Within GGA-PBE, TiHf₃CN₃ (space group R3m) is found to have an E_form of -1.57 eV per atom. The (11-20) surface of CoAg (space group R-3m) (8.0 Å film) was studied in GGA-PBEsol, where its γ_surf equals 1.41 J/m2. The (010) surface of TiNbSi4 (space group Amm2) (7.1 Å film) was studied in PET-OMat-S (machine-learned potential), where its γ_surf equals 1.87 J/m2. The (100) surface plane of Ni₂SrGe₂ (space group I4/mmm) (12.4 Å slab) was studied in GGA-PBE, where its γ_surf equals 1.18 J/m2. A 2D form of Sn₂Pb₂S₃Se₃ (space group C2/m) (number of layers: 1) was studied in PBE+D3(BJ), where its computed E_gap equals 0.00 eV. Within GGA-PBEsol, the (112̄0) surface plane of AlLaH₆ (space group R3̄m) (12.9 Å slab) is found to have a slab thickness between the outermost nuclei of 11.98 Å and a min. internuclear distance of 1.704 Å. Within HSE, the (110) surface plane of Ba₂Te₃ (space group I4₁md) (4.7 Å slab) is found to have an E_vac − E_VBM of 4.77 eV. Within MACE-MPA-0+D3(BJ) (machine-learned potential), Zn₄Te₃S (space group P4̄3m) is found to have a cell volume per atom of 26.1 Å³/atom. Within r²SCAN, a neutral Ge vacancy defect (VGe) in A15 Mo₃Ge (Mo-rich limit, 32-atom supercell) (remark: doubtful: it includes the strain energy of another functional's geometry) is found to have an E_form of 2.00 eV. Within GGA-PBEsol, AuLa (space group Cmcm) is found to have a cell volume per atom of 26.6 Å³/atom. Within GGA-PBE, the (110) surface plane of PtZrSi (space group F4̄3m) (8.7 Å slab) is found to have a γ_surf of 1.95 J/m2. Within PET-OMat-S (machine-learned potential), Sb substituting for Si in LiSi2N3 (space group Cmc21) (1 in 12) is found to have a substitution energy E_sub of 5.75 eV.